Calculated properties

amorphous mixed oxide of indium, gallium and zinc in the atomic proportions 3:1:2, Ga atom (with a share of the trapped electrons; neighbours O at 1.90, 1.91 and 1.92 Å; nearest metal In at 2.63 Å; 1.53 Å from the defect) at an O vacancy with one H 2.8 Å away (charge -1; as H on metal; the missing O was bonded to 1 In, 1 Ga and 2 Zn; the metals nearest to the vacant site are Ga at 1.5 Å, In at 1.8 Å, Zn at 2.7 Å, Zn at 2.9 Å and Zn at 3.0 Å) | LAK on r²SCAN geometries (remark: such values missed their lab check; a learned potential made the glass; it may ionize in a larger cell; metals trap two of the electrons, and in HSE06 such forms are almost never as stable as charge +1) | nuclear quadrupole coupling constant C_Q of ⁷¹Ga: -24.0 MHz | electric field gradient asymmetry parameter: 0.55
amorphous In-Ga-O with In:Ga = 2:1, Ga atom (neighbours O at 1.88, 1.90, 1.95 and 2.18 Å; H at 1.68 Å; nearest metal In at 3.14 Å; 1.68 Å from the defect) at interstitial H (charge -1; as H on metal; nearest metals Ga at 1.7 Å, In at 1.9 Å, Ga at 3.0 Å, In at 3.2 Å and In at 3.4 Å) | LAK on r²SCAN geometries (remark: such values missed their lab check; a learned potential made the glass; the structure isn't a minimum in HSE06; usually not the lowest form at this charge) | nuclear quadrupole coupling constant C_Q of ⁷¹Ga: 27.7 MHz | electric field gradient asymmetry parameter: 0.80